Computed values

Task: estimate the DFT-r2SCAN result for the neutral Au vacancy in Au3Be4Mg [R3, No. 146] (32-atom host supercell, chemical potentials taken from the elemental phases) (remark: doubtful: it includes the strain energy of another functional's geometry).
Answer: formation energy 1.3 eV